Simulation summary

| formula | space group | case | method | relaxed d_1,2 (top layer = 1) [angstrom] | relaxed d_2,3 (top layer = 1) [angstrom] | relaxed d_3,4 (top layer = 1) [angstrom] |
|---|---|---|---|---|---|---|
| CoSi$_{2}$ | Fm$\bar{3}$m | freestanding 3.01-nm-thick (110)-oriented thin film, thickness of 16 atomic planes | r2SCAN meta-GGA | 1.831 | 1.887 | 1.871 |